Calculations on a Ga substitutional on Al in wurtzite AlN (space group P6_3mc) (neutral) with PBEsol yield a distance from Ga to N (the 3 nearest N) of 1.94 Å, a stretching force constant between Ga and N (the 3 nearest N) of 8.2 eV/Å², a distance from Ga to N (the 4th nearest N) of 1.95 Å and a stretching force constant between Ga and N (the 4th nearest N) of 7.4 eV/Å².